Formula; Symmetry; Theory; Result
Hf₅AuSb₃; P6₃/mcm; r²SCAN; resistivity × MFP, worst axis 35.1 ×10⁻¹⁶ Ω m²
WMoBe₄; P3̄m1; r²SCAN; resistivity × MFP, worst axis 20.5 ×10⁻¹⁶ Ω m²
LaAgGa3; I4mm; r²SCAN; resistivity × MFP, worst axis 28.4 ×10⁻¹⁶ Ω m²
Ba₂CeAcSe₄; P2/m; r2SCAN+rVV10; resistivity × MFP, worst axis 28.4 ×10⁻¹⁶ Ω m²
CaPdGa₄; Pmma; r²SCAN; resistivity × MFP, worst axis 18.7 ×10⁻¹⁶ Ω m²
Zr₂Pt₂In; P4/mbm; r²SCAN; resistivity × MFP, worst axis 31.2 ×10⁻¹⁶ Ω m²
Ca₂Ag₄Zn₅; Fmmm; r²SCAN; resistivity × MFP, worst axis 15.0 ×10⁻¹⁶ Ω m²
HfGa₄Al; P2₁/m; r²SCAN; resistivity × MFP, worst axis 22.7 ×10⁻¹⁶ Ω m²
scandium monochloride; R3̄m; r2SCAN+rVV10; "resistivity × MFP, worst axis 116 ×10⁻¹⁶ Ω m²; transport spin polarisation 35 %"
Ca2Pd4AlSn3; P-4m2; r²SCAN; resistivity × MFP, worst axis 21.1 ×10⁻¹⁶ Ω m²
Ti6Co2Ir; Immm; r²SCAN; resistivity × MFP, worst axis 27.4 ×10⁻¹⁶ Ω m²
Zr₂TaRh₃; Immm; r²SCAN; resistivity × MFP, worst axis 48.9 ×10⁻¹⁶ Ω m²